DFT-PBEsol run on bare (111)-oriented Rh, band of the bend of CH bonded to two C and Rh (the 2nd highest in wavenumber of 6 such; one mode per cell) at the reacting site before the step C5H5* + H* → CpH (earlier: CpH dissociates at a bond to H), lateral cell size 1.0 nm² (remark: not checked against measurements) finished: integrated IR absorption intensity per cell, polarised along the surface normal = 0.0 km/mol
r2SCAN on HSE06 geometries run on hexagonal BN, Al–Si complex (Al_B–Si_B), at the measured lattice, charge 0, spin 1/2, about C1 symmetry, nucleus: Si with 3 N at 1.68 to 1.71 Å, part of the defect and with the most spin (remark: the isotropic part lacks core polarization) finished: A_iso(²⁹Si) = -795 MHz, axial spin-dipolar term b of the ²⁹Si A-tensor (A∥ = a_iso + 2b) = -59.2 MHz
HISS run on Si, Au–O complex (Au_Si–Oᵢ), μ_tot(q = 0) = 1 μB, μ_tot(q = -1) = 0 μB (remark: from an extrapolated curve; such barriers missed their lab check, and real ones can be far lower) finished: Eb,p (classical, CC diagram, q = -1 before capture) = 0.93 eV
DFT-r2SCAN run on a Si vacancy with added 2 H near the interface of pseudomorphic Si0.5Ge0.5 on Si(001), 3.4 Å into the Si from interface 1 (remark: one site in one model; shallow levels aren't counted) finished: preferred charge state in the p-type limit (Fermi level at the Si₀.₅Ge₀.₅ VBM) = 0.00 e, stable charge state for the Fermi level at the Si₀.₅Ge₀.₅ conduction band minimum = -1 e
DFT-r2SCAN run on orthorhombic HfSi₂ [No. 63], freestanding (110) thin film (t = 0.47 nm), [001] transport at 300 K, 8-atomic-layer slab with two Si-terminated surfaces, each cleaved 0.38 Å above the underlying Si layer (remark: not checked against measurements) finished: ballistic conductance per unit width G/W = 4.13 G₀/nm, area-normalized ballistic conductance = 0.676 ×10¹⁵ S/m², ballistic conductance per unit area normalised by its bulk value = 1.62, CRTA conductivity divided by the bulk value at identical τ = 1.33
ωB97M-V/SMD//B3LYP-D4 run on W–O bond cleavage in WO₂(OH)-OWO₂OH (a cluster model of WO₃) by HF in aqueous solution, 1 extra explicit water, etchant concentration 1 mol dm⁻³, route on which the metal binds the new group first (remark: this method missed its lab check; includes the metal's uptake of water; the metal may hold too few waters; forms with a further bridge, which can be much lower, were left out) finished: relative Gibbs energy of the pre-reactive complex (25 °C, separated reactants as zero) = 16.0 kJ mol⁻¹, ΔG‡(TS1) vs. separated reactants (W–F formation + H transfer, 25 °C) = 21.2 kJ mol⁻¹, Gibbs energy with respect to the infinitely separated reactants of the intermediate with the bond intact and a new group other than water coordinated to the metal at 25 °C = -38.0 kJ mol⁻¹, product-complex free energy at 25 °C, referenced to the free reactants = 3.6 kJ mol⁻¹
RPBE//rev-vdW-DF2 run on HCOOH* dissociation to HCOO* and H* on the Ru(0001) surface at a Cp precoverage of 1.9 nm⁻², simulation cell of 1.59 nm² in the surface plane (remark: the clean surface's cell may differ in width) finished: ΔETS relative to the clean surface (gas-phase reference for both) = 0.05 eV
r2SCAN on HSE06 geometries run on tetragonal SrTiO₃ [No. 140], Co at the Ti position (Co_Ti), charge 0, spin 1/2, about C1 symmetry, nucleus: Co with 6 O at 1.82 to 1.95 Å, part of the defect and with the most spin (remark: transition-metal guests' couplings missed their lab check; some of the distortion may be the host's own; the orbital term is left out, and may be large; in a test radical the isotropic part was over 25% off the all-electron value) finished: one-third of the trace of the ⁵⁹Co hyperfine tensor = -104 MHz, ⁵⁹Co anisotropic HFCC T (A∥ = a_iso + 2T) = -152 MHz
r2SCAN+rVV10 run on bare α-quartz SiO2(0001), closed by siloxane bridges, band of the antisymmetric N-C stretch of CH3 bonded to N (mixed with the rock of CH3 bonded to N; one mode per cell) at the reacting site after the step SiMe3(NMe2) → SiMe3* + NMe2*, 1.4 nm² cell (remark: the product may have lower forms) finished: mean internuclear distance r of the bonds taking part in the stretch = 1.456 Å, Cartesian harmonic force constant k coupling the two atoms along their bond = 19.9 eV/Å², portion of the band attributable to the stated motion = 58 %
DFT-r2SCAN run on amorphous-phase In₂O₃, O atom (bonded to 3 In; 3.34 Å from the defect) at an O vacancy (charge +2; the missing O was bonded to 4 In; nearest metals In at 2.1 Å, In at 2.3 Å, In at 2.6 Å, In at 2.7 Å and In at 3.3 Å) (remark: not checked against measurements; a learned potential made the glass; without the cell's charged background, about 0.2 eV higher per unit of positive charge; with the core hole its sign may differ) finished: initial-state contribution to the O 1s binding energy shift from the average over O atoms in the defect-free film = -0.09 eV, initial-state O 1s core-level binding energy shift relative to the same atom in the defect-free structure = 0.04 eV
PBEsol ΔSCF on r2SCAN+rVV10 geometries run on β-Si₃N₄(0001) (6.0 NH₂/nm², 6.0 NH/nm²), C atom (in C12H29N3Ta; bonded to 3 H and C; one of 7 alike) of the adsorbed product of the step N-H* + Ta(NtBu)(NEt2)3 → N-Ta(NtBu)(NEt2)2* + HNEt2, surface concentration Γ = 0.67 nm⁻² (remark: its lab check passed, but had no case like this; the product may have lower forms) finished: C 1s core-level binding energy (CLBE, from the surface's pre-adsorption vacuum level, aligned to one measured peak) = 288.99 eV
DFT-HSE06 run on monoclinic HfO₂ [No. 14], Zr–Cu complex (Zr_Hf–Cuᵢ), charge-state-specific ground-state geometry (remark: not checked against measurements) finished: (+1/-1) defect level above the top of the valence band = 4.76 eV, rate of change with pressure of ET − EV for the (+1/-1) level = 15 meV/GPa, pressure coefficient of EC − ε(+1/-1) = -14 meV/GPa
RPBE run on Zn cluster with 6 atoms on Cu(100), adsorption only, no surface reaction (remark: the same calculation in r2SCAN+rVV10 missed its lab check; a larger cell may hold a lower, longer shape) finished: heaped or upright minus flat-lying energy difference = 0.41 eV
DFT-r2SCAN run on a Si dangling bond (backed by three O) with Al in place of the Si near the interface of SiO2 on Si(110), 4.3 Å into the amorphous SiO2 from interface 2 (remark: one site in one model; not checked against measurements) finished: passivation reaction energy (negative if exothermic) exchanging atoms with fcc Al and Si (Fermi level at mid-gap of Si) = -1.55 eV
ωB97M-V//ωB97X-D3(BJ) run on the gas-phase protolysis Ti(N(CH3)2)2Cl2 + HI → Ti(N(CH3)2)Cl2I + HN(CH3)2 finished: quantum tunnelling correction factor at 100 °C from the Eckart model for the highest transition state = 1, quantum tunnelling correction factor at 200 °C from the Eckart model for the highest transition state = 1, quantum tunnelling correction factor at 300 °C from the Eckart model for the highest transition state = 1, quantum tunnelling correction factor at 400 °C from the Eckart model for the highest transition state = 1
PW6B95-D3(BJ)//ωB97X-D3(BJ) run on post-reactive complex in the gas-phase abstraction reaction of O atoms with Ta(CH₃O)₅ to give Ta(CH₃O)₄(HCHO) and OH, triplet electronic state (remark: not checked against measurements) finished: H − H(separated reactants) at 298 K = -152.4 kJ mol⁻¹
PBEsol + Kubo-Greenwood run on Ni₅₄Al₃₆C₁₀ in amorphous form, simulated melt quench, clamped nuclei (remark: the same calculation in r2SCAN missed its lab check on glasses; some light atoms bonded to each other; not fully relaxed; a learned potential made the glass) finished: ρ(T → 0) = 150 micro-ohm cm
r2SCAN+rVV10//rev-vdW-DF2 run on Cu(CF3C(O)CC(CF3)O)(vtms) adsorbed on Al/Cu-terminated θ-CuAl2(101), vtms: vinyltrimethylsilane, SiC5H12 (remark: the same calculation in rev-vdW-DF2 missed its lab check; a bond is so stretched that an adsorbate may be little more than its pieces) finished: ΔEf relative to Cu(s), CH₄(g), SiH₄(g), H₂O(g), HF(g) and H₂(g) = 11.99 eV
DFT-r2SCAN run on HfZrO₄ [No. 7], Ta at the Hf position (Ta_Hf), μ_tot(q = -1) = 2 μB, μ_tot(q = -2) = 1 μB (remark: one charge is never the lowest (negative U); this method missed its lab check) finished: (-1/-2) defect level above the top of the valence band = 4.44 eV, (-1/-2) defect level below the bottom of the conduction band = 0.03 eV
r2SCAN+rVV10//rev-vdW-DF2 run on C adatom on Al-terminated Ni₂Al₃(101̄1) (remark: the same calculation in rev-vdW-DF2 missed its lab check) finished: formation energy ΔEf with respect to gaseous CH₄ and H₂ = 1.06 eV
DFT-r2SCAN run on amorphous In-Ga-Zn oxide (In:Ga:Zn = 1:2:1), O atom (bonded to 1 In, 1 Ga and 2 Zn; 2.87 Å from the defect) at an O vacancy (charge +2; the missing O was bonded to 2 In and 1 Ga; nearest metals Ga at 2.4 Å, In at 2.4 Å, In at 2.4 Å, Zn at 3.0 Å and In at 3.6 Å) (remark: not checked against measurements; a learned potential made the glass; without the cell's charged background, about 0.2 eV higher per unit of positive charge; with the core hole its sign may differ) finished: initial-state contribution to the O 1s binding energy shift from the average over O atoms in the defect-free film = 0.76 eV, initial-state O 1s core-level binding energy shift relative to the same atom in the defect-free structure = 0.57 eV
r2SCAN+rVV10//rev-vdW-DF2 run on elementary step SiCl₄* → SiCl₃* + Cl* on RuSi(110) (CsCl structure, Ru/Si termination) precovered with 12.3 F nm⁻², simulation cell of 0.97 nm² in the surface plane (remark: the same calculation in rev-vdW-DF2 missed its lab check on clean surfaces' barriers; the layer has a lower arrangement that the search missed; the surface itself rearranges; counts from the reactant's rearranged layer; the top may be too high, as its layer is in a higher form than the reactant's; may include a further rebuilding of the surface; only an estimate, as no saddle converged; DFT didn't follow the whole path; the clean surface's value is doubtful; it binds differently on the clean surface) finished: ΔETS relative to the clean surface (gas-phase reference for both) = 2.41 eV
RPBE//r2SCAN+rVV10 run on bare monoclinic ZrO2(-111), ligand transfer O* + COCl2 → O-COCl* + Cl*, which hands Cl to a top Zr atom (originally bonded to 6 O), 1.33 nm² cell (remark: not checked against measurements; a lower path may exist) finished: activation barrier relative to the adsorbed state = 0.23 eV, relative energy of the transition state, with the separated reactants as zero = 0.43 eV, Ea,rev = 1.85 eV, effective activation energy Ea,eff (largest uphill climb from any state to a later one) = 0.43 eV
r2SCAN+rVV10 run on clean Ge(111)-(2×2) with adatoms, reaction Si4H10(g) → Si2H5* + Si2H5* (dissociative adsorption; Si2H5 goes to the Ge rest atom and Si2H5 to the Ge adatom) at an adatom and the nearest rest atom (bare Ge and bare Ge), 1.66 nm² slab cell (remark: this method missed its lab check on barriers) finished: activation barrier relative to the adsorbed state = 0.64 eV, ΔE‡ measured from the infinitely separated reactants = 0.07 eV, reverse reaction barrier = 1.61 eV, maximum uphill energy along the reaction pathway, from any state to any later one = 0.64 eV